DFT results

Compound, Space group, System, Theory, Remark, Result, experiment
Rb2NaInF6, I4/m, -, HISS+SOC, -, theoretical smallest direct gap 8.902 eV, -
Ru₃W, I4/mmm, -, PBEsol, -, Debye temperature from elastic constants 493.8 K, -
CsPbTlCl6, P312, -1% biaxial strain in the (11-20) plane, r²SCAN+SOC, -, E(ε) − E(0) 0.177 meV per atom; average in-plane stress (tensile positive) -0.072 GPa, -
AuNi₂Si, I4/mcm, -, PBEsol+DMFT, -, largest long-lived d-shell local moment in the paramagnetic state 0.058 μB; max. instantaneous d moment 0.972 μB; quasi-particle mass in units of the bare band mass 1.288, -
SrCa2Se3, P-3m1, -, PBEsol, -, theoretical smallest direct gap 2.731 eV, -
1T-HfS2, P-3m1, +2.4% uniaxial strain along [1-100], r²SCAN+rVV10, -, E(ε) − E(0) 5.580 meV per atom; longitudinal stress in uniaxial tension (+) or compression (−) 3.403 GPa, -
tantalum trialuminide, P4/mmm, -, LDA, -, theoretical band gap 0.00 eV, "TaAl3 (I4/mmm): band gap = 0 eV (metallic, no gap)"
Ca₃GeO₅, P4̄3m, -, HSE06, -, theoretical band gap 4.06 eV, -
AlCaCoSi₂, I4̄m2, -, PBEsol, -, mean density of states in a window of roughly ±0.2 eV centred on E_F 0.533 states/eV per atom; VRH shear modulus G 64.24 GPa; Hill Young's modulus E_H 160.6 GPa; elastic stiffness c11 167.9 GPa; elastic stiffness c12 64.99 GPa; elastic stiffness c13 71.69 GPa, -
Mg5SSeTe3, R3m, -, r2SCAN, -, electron band mass 0.25 mₑ, -
Al₂MgSe₄, P4̄2m, -, r²SCAN+D3(BJ), -, theoretical smallest direct gap 2.910 eV, -
Nb₂Si₂Zr, P4/mbm, -, r2SCAN, -, mean density of states in a window of roughly ±0.2 eV centred on E_F 0.231 states/eV per atom, -
Lu2PdAg, P4/mmm, "+1.5% uniaxial strain along [110], other dimensions held", PBEsol, -, E(ε) − E(0) 2.089 meV per atom; longitudinal stress in uniaxial tension (+) or compression (−) 2.196 GPa, -
SrMgAl, P4/nmm, -, PBEsol, without LO-TO splitting, highest-frequency Γ mode without LO–TO splitting 247 1/cm, -
CaO₆SrTeZn, Cm, -, PBEsol, -, electron band mass 0.42 mₑ, -
I₄KNaTl₂, P2/m, uniaxial strain ε = -1.5% along [100], LAK, -, theoretical band gap 3.29 eV, -
Cu₂S₂Se₂SnZn, C2, -, PBEsol, without LO-TO splitting, highest-frequency Γ mode without LO–TO splitting 320 1/cm, -
N₃TiVZr, P312, -, r2SCAN, -, magnetic moment 0.32 μ_B/atom, -
BC₂Mg₂, I4/mmm, -, PBEsol, -, mean density of states in a window of roughly ±0.4 eV centred on E_F 0.193 states/eV per atom; VRH shear modulus G 45.99 GPa; Hill Young's modulus E_H 120.8 GPa; frequency of the highest optical mode at Γ in the computed cell 1467 1/cm; Voigt-Reuss-Hill Poisson ratio ν_VRH 0.313; v_L (polycrystal) 8.348 km s⁻¹, -
Ag₂MgS₄Si, P4̄2m, -, r2SCAN, -, electron band mass 0.37 mₑ, -
disilicon carbide, I4̄m2, lattice parameters set to Ge₂C values, HSE06, -, theoretical smallest direct gap 0.863 eV, -
MgZnO2, P4/mmm, "+3% uniaxial strain along [110], other dimensions held", BEEF-vdW, -, E(ε) − E(0) 5.479 meV per atom; longitudinal stress in uniaxial tension (+) or compression (−) 5.874 GPa, -
LuScNb2O8, Cm, -, HSE06, -, theoretical band gap 4.92 eV, -
LaInSe3, P21/m, on the lattice of YInSe3, PBEsol, -, mean distance to the closest neighbouring atom 2.695 Å; mean distance between the lanthanum site and the 6 closest atoms 2.939 Å, -